Relaxed structures from a DFT study of W on Ti's site in SrTiO3 (I4/mcm)

They can include metastable forms and reference structures, such as a clean host or a free molecule. Learned potentials proposed many of the starting structures, and made any amorphous part.

A periodic cell (O78Sr26Ti25W, charge +1, net moment 1 μB), relaxed in HSE06:
130
Lattice="11.0356 -5.5178 0 8.2767 8.2767 3.913 -2.7588 2.759 11.7386" pbc="T T T"
Sr 8.286 0.018 1.945
Sr 5.521 2.761 1.933
O 8.254 -2.839 1.988
Sr 11.033 -2.711 1.972
Sr 2.8 -0.001 1.977
O 5.468 0.036 1.997
O 10.989 0.035 1.995
O 2.725 2.707 1.996
Ti 8.306 -2.759 3.882
O 6.801 -1.434 3.898
O 12.32 -1.428 3.914
O 4.036 -1.341 3.916
O 9.558 -1.339 3.907
Ti 5.56 0 3.874
Ti 11.073 0.002 3.887
Ti 2.771 2.736 3.873
Ti 13.848 2.738 3.88
Ti 8.315 2.759 3.873
W 19.286 2.758 3.922
O 6.79 4.085 3.908
O 12.308 4.086 3.897
O 4.043 4.191 3.911
O 9.539 4.206 3.917
O 15.087 4.173 3.917
Ti 5.516 5.467 3.88
Ti 11.102 5.474 3.885
O 9.657 -4.097 3.987
O 1.387 1.336 3.989
O 6.9 1.32 3.98
O 12.423 1.324 3.974
O 4.139 1.425 3.98
O 9.662 1.439 3.978
O 15.189 1.433 3.985
O 6.912 6.822 3.962
O 9.626 6.992 4
Sr 8.299 -0.006 5.847
Sr 5.53 2.743 5.848
Sr 11.043 -2.753 5.856
O 8.226 -2.712 5.899
O 5.477 -0.056 5.91
Sr 2.779 -0.002 5.855
O 10.995 -0.044 5.899
Sr 13.795 -0.009 5.855
Sr 11.056 2.738 5.862
O 2.724 2.805 5.914
O 8.223 2.803 5.909
O 13.745 2.81 5.902
Sr 16.507 2.758 5.896
O 5.475 5.462 5.909
Sr 8.282 5.467 5.888
O 10.98 5.469 5.9
Sr 13.807 5.516 5.867
O 8.23 8.342 5.905
Ti 8.298 -2.764 7.786
Ti 5.549 -0.001 7.784
Ti 11.057 -0.009 7.799
O 4.045 1.327 7.833
O 9.56 1.336 7.822
O 15.079 1.334 7.816
O 1.28 1.412 7.826
O 6.802 1.41 7.834
O 12.322 1.42 7.812
Ti 2.794 2.761 7.781
Ti 8.307 2.756 7.787
Ti 13.812 2.751 7.8
Ti 5.543 5.517 7.783
Ti 11.065 5.519 7.789
O 6.799 6.937 7.827
O 9.553 6.859 7.805
Ti 8.296 8.269 7.838
O 9.655 -1.426 7.869
O 6.888 -1.347 7.9
O 4.129 4.086 7.902
O 9.639 4.092 7.89
O 15.168 4.084 7.886
O 1.373 4.175 7.893
O 6.888 4.18 7.895
O 12.401 4.186 7.89
Sr 2.768 0 9.747
Sr 8.272 0.033 9.737
Sr 0.021 2.767 9.736
Sr 5.519 2.777 9.745
O 8.248 -2.819 9.796
O 5.48 0.021 9.833
O 11 0.049 9.805
O 2.711 2.692 9.83
O 8.229 2.7 9.825
O 13.743 2.703 9.81
Sr 11.046 2.761 9.755
Sr 2.759 5.536 9.754
Sr 8.285 5.514 9.762
Sr 13.81 5.511 9.755
O 5.468 5.554 9.824
O 10.969 5.567 9.819
O 8.239 8.216 9.816
Sr 5.516 8.281 9.765
O 6.835 -1.499 11.73
O 9.562 -1.316 11.716
Ti 11.031 0.034 11.702
Ti 5.464 0.082 11.708
Ti 2.731 2.812 11.695
Ti 8.286 2.776 11.701
Ti 13.813 2.761 11.71
O 1.276 4.066 11.736
O 6.79 4.065 11.739
O 12.311 4.087 11.728
O 4.031 4.168 11.742
O 9.549 4.174 11.741
O 15.072 4.17 11.722
Ti 5.537 5.526 11.692
Ti 11.057 5.52 11.696
Ti 8.304 8.282 11.718
O 6.797 9.602 11.724
O 1.37 1.314 11.813
O 6.912 1.285 11.808
O 12.415 1.313 11.791
O 4.155 1.408 11.813
O 9.665 1.418 11.806
O 6.891 6.832 11.805
O 12.402 6.842 11.801
O 4.135 6.933 11.802
O 9.642 6.939 11.824
Sr 13.761 5.512 13.64
Sr 5.519 8.239 13.649
Sr 11.039 2.755 13.67
O 13.737 2.797 13.718
O 5.472 5.467 13.736
Sr 8.292 5.502 13.666
O 11.001 5.46 13.735
O 8.204 8.34 13.74

A periodic cell (O78Sr26Ti25W, charge +2), relaxed in HSE06:
130
Lattice="11.0356 -5.5178 0 8.2767 8.2767 3.913 -2.7588 2.759 11.7386" pbc="T T T"
Sr 8.286 0.02 1.933
Sr 5.536 2.743 1.93
O 8.238 -2.833 1.987
Sr 11.031 -2.71 1.971
Sr 2.801 -0.013 1.979
O 5.474 0.031 1.993
O 10.995 0.037 1.998
O 2.693 2.689 1.993
Ti 8.312 -2.759 3.851
O 4.045 -1.351 3.914
O 6.813 -1.421 3.907
O 9.569 -1.351 3.902
O 12.332 -1.416 3.919
Ti 5.562 -0.004 3.869
Ti 11.073 0.002 3.875
Ti 2.751 2.711 3.865
Ti 13.847 2.741 3.873
Ti 8.317 2.759 3.868
W 19.285 2.755 3.924
O 6.806 4.111 3.914
O 12.317 4.096 3.901
O 4.059 4.184 3.892
O 9.555 4.193 3.907
O 15.089 4.165 3.914
Ti 5.477 5.433 3.866
Ti 11.103 5.475 3.905
O 9.646 -4.106 3.964
O 1.366 1.34 3.976
O 6.883 1.339 3.975
O 12.41 1.332 3.988
O 4.123 1.419 3.972
O 9.649 1.426 3.975
O 15.182 1.428 3.982
O 6.935 6.877 4.006
O 9.625 6.975 3.986
Sr 8.296 0.011 5.831
Sr 5.531 2.733 5.846
O 8.237 8.343 5.847
Sr 11.051 -2.751 5.854
O 8.241 -2.708 5.907
O 5.476 -0.054 5.909
O 10.975 -0.056 5.915
Sr 2.786 -0.008 5.867
Sr 13.792 -0.011 5.85
Sr 11.054 2.742 5.856
O 2.723 2.803 5.904
O 8.229 2.797 5.907
O 13.746 2.809 5.909
Sr 16.51 2.754 5.888
O 5.468 5.471 5.901
Sr 8.28 5.462 5.889
O 10.981 5.47 5.892
Sr 13.807 5.523 5.858
Ti 8.308 -2.751 7.739
Ti 5.553 -0.003 7.78
Ti 11.066 0.001 7.787
O 4.055 1.342 7.831
O 9.57 1.344 7.834
O 15.089 1.35 7.824
O 1.288 1.399 7.809
O 6.812 1.401 7.831
O 12.327 1.403 7.829
Ti 2.794 2.758 7.775
Ti 8.309 2.755 7.781
Ti 13.823 2.76 7.785
Ti 5.54 5.508 7.773
Ti 11.067 5.516 7.794
O 6.817 6.938 7.793
O 9.559 6.872 7.795
O 6.879 -1.36 7.908
O 9.629 -1.427 7.923
O 4.119 4.103 7.892
O 9.629 4.103 7.887
O 15.155 4.097 7.901
O 1.358 4.164 7.89
O 6.877 4.174 7.884
O 12.388 4.174 7.888
Ti 8.287 8.252 7.905
Sr 8.272 0.048 9.731
Sr 0.038 2.769 9.736
Sr 5.519 2.777 9.741
Sr 11.043 2.773 9.746
Sr 2.775 5.532 9.74
Sr 13.803 5.521 9.744
Sr 2.772 0.002 9.75
O 5.477 0.027 9.828
O 10.995 0.037 9.835
O 2.704 2.698 9.822
O 8.225 2.705 9.824
O 13.737 2.707 9.826
Sr 8.285 5.5 9.773
O 5.478 5.562 9.815
O 10.972 5.563 9.813
O 8.224 8.217 9.791
Sr 5.519 8.269 9.761
O 8.222 -2.839 9.865
O 6.833 -1.477 11.726
O 9.525 -1.371 11.719
Ti 5.469 0.079 11.692
Ti 11.075 0.063 11.699
Ti 2.738 2.807 11.689
Ti 8.29 2.769 11.694
Ti 13.836 2.781 11.691
O 1.276 4.075 11.747
O 6.801 4.081 11.739
O 12.321 4.097 11.738
O 4.038 4.163 11.732
O 9.562 4.158 11.739
O 15.087 4.17 11.736
Ti 5.542 5.523 11.687
Ti 11.059 5.518 11.695
O 6.803 9.615 11.734
O 1.361 1.322 11.803
O 6.894 1.303 11.811
O 12.402 1.327 11.828
O 4.14 1.401 11.802
O 9.646 1.396 11.806
O 6.878 6.847 11.797
O 4.12 6.928 11.8
O 9.626 6.929 11.805
O 12.388 6.853 11.799
Ti 8.304 8.281 11.767
Sr 13.751 5.522 13.638
Sr 5.517 8.225 13.649
Sr 11.027 2.765 13.664
O 13.767 2.826 13.743
O 5.468 5.471 13.731
Sr 8.29 5.5 13.668
O 10.989 5.462 13.734
O 8.215 8.332 13.722
